DFT results

amorphous Si3N4 with 4.3 NH2 and 4.3 NH per nm², etch step (*N)2Si(OH)2 + H2O(g) + H2O(g) → (*N)Si(OH)3 + *NH + H2O(g) (H2O breaking the Si-N back bond, with a second H2O as the proton's relay; once the site has reacted with 1 H2O), at the Si that starts bonded to O at 1.65, O at 1.66, N at 1.74 and N at 1.74 Å, whose 1.74 Å bond breaks, 1.16 nm² cell by rev-vdW-DF2//r²SCAN+rVV10 (remark: not checked against measurements; one patch of a glass that a learned potential made; one site of one small amorphous model; the surface is metastable, as it has a lower form) -> total binding energy of the two coadsorbed reactants relative to the free molecules and surface (negative if bound) -1.11 eV, E(separated products) − E(separated reactants) at the best site found -1.32 eV
SiO2 (amorphous, F coverage 4.1 nm⁻²), etch step (*O)SiF3 + HF(g) + HF(g) → *OH + HF(g) + SiF4(g) (HF breaking the last Si-O back bond, with a second HF as the proton's relay; once the site has reacted with 2 HF), surface Si with pre-reaction bonds to F of 1.56, 1.57 and 1.57 Å and to O of 1.60 Å, of which the 1.60 Å one breaks, lateral cell area 1.45 nm² by r²SCAN+rVV10 (remark: not checked against measurements; one patch of a glass that a learned potential made; one site of one small amorphous model; the surface is metastable, as it has a lower form) -> total binding energy of the two coadsorbed reactants relative to the free molecules and surface (negative if bound) -1.03 eV, E_rxn (non-interacting products minus non-interacting reactants) -0.04 eV, E(adsorbed products) − E(separated reactants) -0.72 eV, E_des (both gaseous products together) 0.69 eV